Calculated properties

Calculations on Sr2BeHfS5 (space group Cmc21) with HSE06 yield a computed energy band gap of 1.91 eV.

Calculations on CrIrGa2 (space group Fm-3m) with r²SCAN yield an Im ε_inter at ħω = 3 eV of 14 and an Im ε_inter at ħω = 5 eV of 11.

With HSE06, we obtain for Li2PbHgF8 (space group C2/m, no. 12) a computed smallest direct gap of 4.20 eV, a computed E_gap with SO coupling of 3.54 eV and a computed minimum direct band gap with spin-orbit coupling of 4.07 eV.

Calculations on Y4SnC2Bi (space group P-6m2) with r²SCAN yield an Y 4d orbital occupancy per atom of 1.9, a Sn 5s orbital occupancy per atom of 1.5, a Sn 5s-band center vs. EF (occupied states) of -6.95 eV, a Sn 5p orbital occupancy per atom of 2.8, a Sn 5p-band center vs. EF (occupied states) of -1.81 eV and a C 2p orbital occupancy per atom of 3.4.

With r²SCAN, we obtain for Sb-121 Mossbauer data on Dy3SbO3 (space group C2/m, no. 12) a Sb isomer shift δ (vs. InSb) of 1.46 mm/s, an antimony nuclear quadrupole coupling e²Qq of -1.68 mm/s, a Vzz(Sb) of 3.83 ×10²¹ V/m² and a ηQ(Sb) of 0.33.

With r²SCAN, we obtain for MgB9N (space group R-3m, no. 166) an unsigned quadrupole coupling constant (QCC) of N of 2.28 MHz and a highest nuclear quadrupole resonance frequency of nitrogen of 1.71 MHz.

With r²SCAN, we obtain for Ni5Al3 (space group Cmmm, no. 65) a K0 of 188 GPa.

With r²SCAN, we obtain for CoIrAl2 (space group P4/mmm, no. 123) a reflectance at 450 nm of 44 %, a reflectance at 550 nm of 49 %, a reflectance at 633 nm of 50 % and a reflectance at 650 nm of 49 %.

Calculations on Ni2CoS4 (space group Imma, no. 74) with r²SCAN yield a minimum Ni–S interatomic distance of 2.16 angstrom and a minimum Co–S interatomic distance of 2.24 angstrom.

Calculations on NiTaO(PO4)2 (space group Pnma) with r²SCAN+U yield a formation energy per atom of -2.33 eV/atom.

Calculations on ScRhIrGa (space group Pmmm, no. 47) with r²SCAN yield an elastic constant C11 of 244 GPa, an elastic constant C12 of 161 GPa, an elastic constant C13 of 165 GPa, an elastic constant C22 of 281 GPa, an elastic constant C23 of 144 GPa and an elastic constant C33 of 279 GPa.

With r²SCAN, we obtain for Na2PaTaN4 (space group P2/m, no. 10) an energy offset between the first and second valence bands of 0.54 eV.